Computed values

Crystal & Space group & Case & Theory & Remark & Result \\
\hline
Sc5Si3 & P63/mcm & - & r2SCAN & - & percent change of axes for 1 percent of volume (a) 0.28; percent change of axes for 1 percent of volume (c) 0.45 \\
LiCdBO$_{3}$ & P$\bar{1}$ & mobile holes (h⁺) & HSE06+SOC & - & Seebeck coefficient at 600 K (doping 1e+18 per cm³) 822 μV/K; Seebeck coefficient at 600 K (doping 1e+19 per cm³) 623 μV/K; Seebeck coefficient at 600 K (doping 1e+20 per cm³) 425 μV/K; Seebeck coefficient at 600 K (doping 1e+21 per cm³) 225 μV/K \\
Ca$_{2}$NBr & R$\bar{3}$m & evaluated at temperature T = 600 K & r2SCAN & - & lattice thermal conductivity 2.6 W/(m K); isotopically pure lattice thermal conductivity 2.6 W/(m K); lattice thermal conductivity in 100 nm grains 2.2 W/(m K); lattice thermal diffusivity 1.3 mm²/s; isochoric heat capacity 1.98 MJ/(m³ K); heat capacity weighted anharmonic linewidth percent of frequency 5.8 \\
LiGdP4O12 & C2/c & - & r2SCAN & - & rms displacement at 298 K (P, a) 0.073 Å; rms displacement at 298 K (P, b) 0.076 Å; rms displacement at 298 K (P, c) 0.080 Å; rms displacement at 298 K (O, a) 0.101 Å; rms displacement at 298 K (O, b) 0.099 Å; rms displacement at 298 K (O, c) 0.101 Å \\
BaCaMgP$_{2}$ & Cmc2$_{1}$ & electrons in the conduction band & r2SCAN+SOC & - & highest power factor over relaxation time (with a coefficient of at least 100 microvolt per K, 300 K) 3.7 ×10¹⁰ W/(m K² s); highest power factor over relaxation time (with a coefficient of at least 100 microvolt per K, 600 K) 12 ×10¹⁰ W/(m K² s); highest power factor over relaxation time (with a coefficient of at least 100 microvolt per K, 900 K) 30 ×10¹⁰ W/(m K² s) \\
ZrRh$_{3}$B & Pm$\bar{3}$m & - & r2SCAN+SOC & The undoped crystal's own electrons and holes change the coefficient by 10 μV/K or more up to 10²⁰ per cm³ at 300 K, up to 10²⁰ at 600 K and up to 10²¹ at 900 K, and the second set's often at heavier doping and lower temperature too. Those values, of which some even have their sign reversed, hang on the overlap, and on giving electrons and holes the same relaxation time. r2SCAN can close a real gap. HSE06 gives these bands no gap & undoped conductivity over relaxation time (300 K) 18 ×10¹⁸ per Ω m s; undoped conductivity over relaxation time (600 K) 19 ×10¹⁸ per Ω m s; undoped conductivity over relaxation time (900 K) 23 ×10¹⁸ per Ω m s \\
AgCuVO$_{4}$ & Pnma & evaluated at temperature T = 300 K & r2SCAN & - & frequency below which heat is carried (50%) 47 cm-1; frequency below which heat is carried (90%) 251 cm-1 \\
K2Zr(IO3)6 & R-3 & at 600 K & r2SCAN & - & frequency below which heat is carried (50%) 39 cm-1; frequency below which heat is carried (90%) 283 cm-1 \\
AgTaO$_{2}$F$_{2}$ & P2$_{1}$/m & - & r2SCAN & - & electron Frohlich coupling 3.69; electron polaron binding 173 meV; electron polaron mass 2.1 m_e; mean longitudinal polar phonon 44 meV \\
GdAlO$_{3}$ perovskite & - & 2p3/2 core orbital of aluminum & HSE06 & - & binding energy from the valence band top 70.67 eV \\
Mg(NH$_{3}$)$_{2}$Cl$_{2}$ & Imma & - & r2SCAN+rVV10 & - & highest phonon frequency 3529 cm-1; highest longitudinal phonon frequency at gamma 3529 cm-1; mean phonon frequency 1074 cm-1; Debye temperature of the mean phonon frequency 2060 K; widest phonon gap 1700 cm-1; zero point energy 199.7 meV/atom \\
PbFeO(BO$_{3}$) & Pnma & - & r2SCAN+U & - & net magnetic moment 0.00 μB per atom \\